Calculations on germanium selenide (Pmn2_1) with HSE06 yield an isolated monolayer bandgap (HSE06) of 2.43 eV.